First-principles data

| Crystal | Symmetry | Case | Functional | Remark | Result |
|---|---|---|---|---|---|
| reaction Ti(CH3)2(NH3)Cp2* → Ti(CH3)2Cp2* + NH3* on N/Ti-terminated TiN(100) | - | - | optB88-vdW//rev-vdW-DF2 | this method puts whole depositions too far uphill | energy change of the surface reaction, each species adsorbed on its own -0.76 eV |
| Si<sub>2</sub>N<sub>2</sub>O in the amorphous state | - | reaction Si-O + H2S → Si-SH + H-O of one molecule with one Si-O bond, attack at the Si of one SiO1N3 unit, 1.64 Å bond taken as typical, leaving O shared by 2 Si with a bridging angle of 114° | r²SCAN on r²SCAN+rVV10 geometries | not checked against measurements; a learned potential made the glass; other bonds change too | energy of the molecular precursor state relative to the gas-phase molecule plus the empty glass 1.94 eV |
| aqueous cleavage of the Sb-O bond of Sb(OH)2-OSb(OH)2 (a cluster model of the native oxide of a III-V compound of Sb) by acid hydrolysis with H3O⁺ | - | microsolvated by 3 extra waters, 1 mol/L etchant, associative route | ωB97M-V/SMD//B3LYP-D4 | this method missed its lab check; probably too high, as the hydronium must stay beside the bond | Gibbs free energy of association of the separated reactants into the reactant complex at 25 °C 18.3 kJ/mol |
| cubic nickel monoaluminide (NiAl) | Pm-3m, no. 221 | Ti_Al–O_Ni pair with O off-center, CsCl-type structure, 108-site supercell, pair separation 4.50 Å, lattice-site separation 4.75 Å, no shared host neighbors, O coordinated by 4 Al and 1 Ni | PBEsol on rescaled r²SCAN geometries | not checked against measurements; may include binding to the vacancy beside O | E<sub>bind</sub> (> 0 attractive, < 0 repulsive) 0.057 eV |
| GaS/Ga<sub>2</sub>Te<sub>3</sub> heterobilayer with polar α-In<sub>2</sub>Se<sub>3</sub>-type Ga<sub>2</sub>Te<sub>3</sub> | - | cells: 2×2 on √3×√3, twist: 30°, polar layer: strained to match, dipole toward GaS, fourfold side at the interface | HSE06 on r²SCAN+rVV10 geometries | not checked against measurements | CBM of GaS relative to the CBM of the polar layer 0.369 eV; GaS CBM referenced to the vacuum level on the polar-layer side -4.468 eV |
| one Si atom replacing C in the vicinity of the Al<sub>2</sub>O<sub>3</sub>/4H-SiC(0001) interface | - | 5.8 Å into 4H-SiC from interface 2 (C face, (000-1), 4H-SiC/Al<sub>2</sub>O<sub>3</sub>), site bonded to 4 Si | DFT-HSE06 | one site in one model; one charge is only metastable; this method missed its lab check | E<sub>opt</sub>(+2 → +1) above E<sub>V</sub> of 4H-SiC 0.04 eV; reorganization energy in the final charge state, q = +2 → +1 0.28 eV; E<sub>opt</sub>(+1 → +2) above E<sub>V</sub> of 4H-SiC -0.40 eV; reorganization energy in the final charge state, q = +1 → +2 0.16 eV; configuration coordinate displacement ΔQ for the +2/+1 transition 0.9 amu^½ Å |
| 3C-silicon carbide | F-43m, no. 216 | N–B defect pair (N<sub>C</sub>–B<sub>Si</sub>), 3C polytype, charge 0, C3v symmetry, atom: the defect's B, with 3 C as neighbours | DFT-r2SCAN | - | on-site force constant along the stiffest axis (all other atoms fixed) 21.6 eV/Å²; second-largest eigenvalue of the single-atom Hessian (all other atoms frozen) 21.5 eV/Å²; smallest eigenvalue of the on-site force-constant matrix with all other atoms held fixed 10.4 eV/Å² |
| fluorinated bixbyite In2O3(111), with 10.1 F per nm² | - | etch step *InF3 + *O + HF(g) + H2O(g) → *InF3-F + *O-H + H2O(g) (HF splitting its H-F bond over InF3 and O, with H2O as the proton's relay), at a site with one In that starts bonded to O at 2.09, O at 2.17, O at 2.29, F at 2.11, F at 2.16 and F at 2.24 Å, 1.78 nm² cell | r²SCAN+rVV10 | the surface has many forms, and lower ones may exist | In-F distance at the transition state (a bond that the reaction forms) 2.05 Å; O-H distance at the TS (shorter of the two bonds formed) 1.09 Å; O-H bond length at the saddle point, longer of two new bonds 1.41 Å; scissile F–H bond length in the transition structure 1.28 Å; scissile O–H bond length in the transition structure 1.09 Å |
| bilayer of SnSSe (Se-Sn-S from the bottom) on SnSSe (S-Sn-Se from the bottom) in AbC AbC stacking | - | site letters run upward through the stack, cations lowercase and anions uppercase | optB86b-vdW | not checked against measurements | vacuum-aligned VBM (upper-side vacuum) -6.408 eV; CB edge position vs. top vacuum level -5.642 eV |
| aqueous reduction reaction [Cu(C<sub>6</sub>H<sub>12</sub>NO<sub>4</sub>)(H<sub>2</sub>O)<sub>2</sub>]⁺ + e⁻ ⟶ [Cu(C<sub>6</sub>H<sub>12</sub>NO<sub>4</sub>)(H<sub>2</sub>O)] + H<sub>2</sub>O | - | ligand, in any protonation state: bicinate | PBE0-D3(BJ)/SMD//B3LYP-D4 with no outer waters and a literature proton hydration energy | the same calculation in ωB97M-V/SMD missed its lab check; the method's mean absolute error on like measurements is 0.38 V | standard reduction potential vs. SHE -0.15 V |
| Y segregant at the Σ11 (113)[1-10] STGB in fcc Cu | - | Cu substitutional site, 1.2 Å off the boundary plane, 1 solute/0.85 nm² | DFT-r2SCAN | this method missed its lab check | segregation energy relative to a substitutional site in bulk Cu (negative = favorable segregation) -0.54 eV |
| zincite (zinc(II) oxide) | - | Sn–Cu defect pair (Sn<sub>Zn</sub>–Cu<sub>Zn</sub>), charge +2, spin 1/2, about C1 symmetry, nucleus: O with 1 Cu at 1.90 Å and 3 Zn at 1.97 to 2.00 Å, 1.9 Å from the atom with the most spin | DFT-HSE06 | - | integrated p spin density inside the atomic PAW sphere 0.045 electrons |
| cubic hafnium mononitride (HfN) | Fm-3m, no. 225 | Ga hopping between interstitial positions | DFT-r2SCAN | not checked against measurements; a lower path may be missing | E<sub>m</sub> (3D) 3.60 eV; dissolution energy of Ga at the rate-limiting saddle point (reference: bulk gallium) 12.03 eV; migration barrier for purely interstitial diffusion, without occupying a host lattice site 0.46 eV |
| otherwise clean Ge(001)-2×1 | - | reaction GaCH3* → Ga* + CH3* (decomposition of an adsorbed fragment; the group's CH3 moves to a surface Ge atom that is two bonds from its site) bridging the two atoms of one dimer (Ge and Ge), 2.56 nm² cell | HSE06-D3(BJ)//r²SCAN+rVV10 | r2SCAN+rVV10 missed its lab check on barriers; the surface rearranged as it relaxed | forward barrier from the beginning of the reaction path 1.04 eV; reverse barrier 1.64 eV |
| clean (100) surface of MgO | - | one impact of a neutral 25 eV Ar atom, incident along the normal, aimed at a point 0.1 Å from the middle of the widest gap between the top atoms, on a line that passes 1.40 Å from O at the top and 1.45 Å from Mg at the top, slab at 0 K, depths below the host's highest atom, negative above it | r²SCAN molecular dynamics | one trajectory, not a mean | distance from the projectile to the nearest atom at 1.2 fs 4.02 Å; distance from the projectile to the nearest atom at 7.1 fs 3.42 Å; distance from the projectile to the nearest atom at 13 fs 2.84 Å; distance from the projectile to the nearest atom at 19 fs 2.32 Å; distance from the projectile to the nearest atom at 25.5 fs 1.92 Å; distance from the projectile to the nearest atom at 28.6 fs 1.82 Å |
| bare m-HfO<sub>2</sub>(-111) | - | reaction Si2H6 → SiH3* + SiH3* (dissociative adsorption), in-plane supercell area of 1.31 nm² | r²SCAN+rVV10 | this method missed its lab check on barriers; a barrierless path may exist; a higher saddle may lie on the way | reaction barrier with respect to the adsorbed initial state 0.60 eV; ΔE‡ relative to separated reactants -0.50 eV; reverse barrier 0.98 eV; overall reaction barrier, taken as the largest uphill energy difference from any earlier to any later state 0.60 eV |
| Ti diffusion along the coincidence interface of Cu(111) with Ti-terminated TiN(111) | - | 4:3 coincidence cell, rotation angle 30°, TiN strained by -2.4% and -2.4% | DFT-r2SCAN | this method missed its lab check; an idealized interface; may depend on the cell's width | activation energy Q for diffusion parallel to [-101], incl. any defect formation 1.61 eV; activation energy Q for diffusion parallel to [1-21], incl. any defect formation 1.61 eV; activation energy in the easiest direction minus the bulk value -0.26 eV; segregation-corrected activation energy difference, Q<sub>gb</sub> + E<sub>seg</sub> − Q<sub>bulk</sub> (easiest direction) -0.51 eV |
| ferroelectric Pca2_1 Hf<sub>0.5</sub>Zr<sub>0.5</sub>O<sub>2</sub>(001) film sandwiched between Ti-terminated TiN(111) electrodes under short-circuit conditions | - | 8 cation planes thick, ordered alloy, rock-salt TiN strained to fit the film, abrupt single-domain model, polarization counted from cubic fluorite, with 1 O added for each outermost cation at its top interface, polarized away from the top interface | PBEsol on r²SCAN+rVV10 geometries | the same calculation in HSE06 missed its lab check; the film became distorted at an interface | electron barrier height for polarization directed toward the interface 0.28 eV |
| non-crystalline Si<sub>3</sub>N<sub>4</sub> functionalized with NH<sub>2</sub> at 4.3 groups/nm² and NH at 4.3 groups/nm² | - | C atom (in C11H20O2; bonded to 4 C; C-C 1.53 to 1.57 Å) of reacted 2,2,6,6-tetramethyl-3,5-heptanedione (enol) (inserted into a surface Si-N bond), 0.43 nm⁻² coverage | r²SCAN ΔSCF on r²SCAN+rVV10 geometries | not checked against measurements; one small patch, and a learned potential made the glass; the surface is metastable, as it has a lower form; other products may be lower | core-level C 1s binding-energy shift (relative to C bonded to 4 C in gaseous Hthd, 1.53, 1.53, 1.54 and 1.54 Å from its heavy neighbours) -1.70 eV; initial-state part of the C 1s shift (relative to C bonded to 4 C in gaseous Hthd, 1.53, 1.53, 1.54 and 1.54 Å from its heavy neighbours) -0.69 eV; final-state (screening) part of the C 1s shift (relative to C bonded to 4 C in gaseous Hthd, 1.53, 1.53, 1.54 and 1.54 Å from its heavy neighbours) -1.01 eV |
| chlorine loss from adsorbed SiBr<sub>2</sub>Cl (SiBr<sub>2</sub>Cl* → SiBr<sub>2</sub>* + Cl*) on the Mo/Si-terminated (110) slab of tetragonal MoSi<sub>2</sub> | - | - | rev-vdW-DF2 | not checked against measurements | energy change of the surface reaction, each species adsorbed on its own -0.28 eV |
| anatase titania | - | Au hopping between interstitial positions, path: the lowest for long-range travel, charge +3 | DFT-PBEsol | not checked against measurements | lowest principal value of the elastic dipole difference, saddle point minus orientation-averaged ground state (positive = expansive) -4.7 eV; second-largest eigenvalue of the migration dipole tensor P<sub>sad</sub> − ⟨P<sub>gs</sub>⟩, ground state averaged over its orientations, positive sign for dilation 4.0 eV; max. principal value of the migration dipole tensor, transition state minus orientational average of the ground state (> 0 for expansion) 9.4 eV |
| MgCl<sub>2</sub>(10-14) facet | - | reaction Mg* + Cl* + Htfac(g) → Mg(tfac)* + HCl(g) (tfac = trifluoroacetylacetonate) at a top Mg atom (originally bonded to 5 Cl), surface area of 1.56 nm² per cell | r²SCAN+rVV10 | not checked against measurements | energy change on ligand uptake -0.11 eV |
| rutile SnO<sub>2</sub>(110) hydroxylated to 4.7 terminal OH and 4.7 bridging OH per nm² | - | surface Sn atom (bonded to 5 O, and to O of the adsorbate; 1.9 Å below the adsorbate-free surface's top heavy atom) beside the adsorbed product of the step OH* + AcOH → OAc* + H2O, 0.78 nm⁻² coverage | r²SCAN on r²SCAN+rVV10 geometries | the product may have lower forms | ground-state partial charge on Sn from Bader analysis 2.58 e; final-state Bader charge of Sn, including the core-hole charge 2.90 e |
| bare WC(0001), ending in W | - | ordered monolayer of the carboxylic acid C11H5F17O2 (R-COOH → RCOO* + ½ H2, R = 1H,1H,2H,2H-perfluorodecyl), 3.42 molecules per nm², 1 per cell | rev-vdW-DF2 | not checked against measurements | work function of the bare surface 5.12 eV |
| reaction Al(iPr-amd)(CH3)* → Al(CH3)* + iPr-amd* on Al/Cu-terminated θ-CuAl2(101) | - | iPr-amd: N,N'-diisopropylacetamidinate | RPBE//rev-vdW-DF2 | the surface itself rearranges | transition-state energy relative to the adsorbed reactant 1.46 eV |
| H-transfer step from adsorbed CCCH<sub>2</sub>CHC(O)O to the Ir(100) surface, CCCH<sub>2</sub>CHC(O)O* → CCCH<sub>2</sub>CC(O)O* + H* | - | - | RPBE//rev-vdW-DF2 | not checked against measurements | energy change of the surface reaction, each species adsorbed on its own -0.35 eV |
| amorphous ternary oxide containing gallium and zinc in a mole ratio of 2 to 1 | - | O atom (of those within 4 Å) whose 1s level changes most at an O vacancy holding two H (charge 0) | LAK ΔSCF on r²SCAN geometries | not checked against measurements; a learned potential made the glass | O 1s XPS binding-energy shift from the element's mean in the defect-free film (8-site average) 0.08 eV; O 1s core-level binding energy shift relative to the O average in the defect-free film (minimum over 8 sites) -0.43 eV; maximum ΔE<sub>B</sub>(O 1s) over 8 sites, referenced to the mean for O in the defect-free film 0.50 eV; 1σ spread of the O 1s core-level binding-energy shift over 8 sites 0.32 eV |
| lone Au adatom on 1.5% biaxially compressed Rh(111) | - | - | DFT-PBEsol | - | nearest Rh neighbor distance at the minimum-energy binding site 2.64 Å; adatom height at the lowest-energy site, relative to the outermost atom of the clean surface 2.15 Å; Bader charge at the preferred adsorption site -0.14 e; absolute Hirshfeld spin moment of the adatom at its most stable site 0.00 μ_B; ΔE(hcp − fcc) 0.053 eV |
| amorphous SiO<sub>2</sub> with 4.1 F/nm² | - | etch step (*O)SiF3 + Cl2(g) → *OCl + SiClF3(g) (Cl2 breaking the last Si-O back bond; once the site has reacted with 2 HF), initial Si site coordination: 3 F at 1.56/1.57/1.57 Å + 1 O at 1.60 Å, A<sub>cell</sub> = 1.45 nm² | r²SCAN+rVV10 | not checked against measurements; one patch of a glass that a learned potential made; one site of one small amorphous model; the surface is metastable, as it has a lower form | adsorption energy of the unreacted molecule (negative = exothermic) -0.25 eV; energy of reaction between the separated reactants and the separated products 1.79 eV; most favorable ΔE<sub>r</sub> among the sites examined, with reactants and products both at infinite separation 1.42 eV; energy change from the separated reactants to the products as adsorbed, desorption not included 1.47 eV |
| Hf-N cleavage by F⁻(aq) in Hf(OH)<sub>3</sub>-NHHf(OH)<sub>3</sub> (oxidized Hf nitride surface, cluster model) | - | extra explicit waters: 3, etchant: 1 M, path: new group binds to the metal first | LC-ωPBE-D3(BJ)/SMD//B3LYP-D4 | this method missed its lab check; includes the metal's uptake of water; the metal may hold too few waters; forms with a further bridge, which can be much lower, were left out | Gibbs energy of the Hf–N cleavage transition state (TS2) at 25 °C measured from the reactants at infinite separation -129.8 kJ/mol |
| zinc-blende gallium(III) phosphide | - | Zr dopant on a Ga site (Zr<sub>Ga</sub>), total magnetic moment 1 μB for q = 0 and 2 μB for q = -1 | HISS | such values missed their lab check | Franck–Condon shift d<sub>FC</sub> in charge state 0, from the geometry of charge state -1 0.08 eV; Huang–Rhys factor for lattice relaxation after the charge-state change -1 → 0, evaluated in charge state 0 3.1; effective mode energy in charge state 0, one-dimensional 0/-1 configuration coordinate 22 meV; Franck–Condon shift d<sub>FC</sub> in charge state -1, from the geometry of charge state 0 0.08 eV; Huang–Rhys factor for lattice relaxation after the charge-state change 0 → -1, evaluated in charge state -1 3.0; effective mode energy in charge state -1, one-dimensional 0/-1 configuration coordinate 22 meV |
| gaseous MoCp2H2 | - | name: bis(cyclopentadienyl)dihydridomolybdenum | G0W0@ωB97X-D3(BJ)//ωB97X-D3(BJ) | not checked against measurements | ionization energy of occupied level 13, counted from the highest, degenerate levels grouped 22.6 eV; ionization energy of occupied level 14, counted from the highest, degenerate levels grouped 26.9 eV |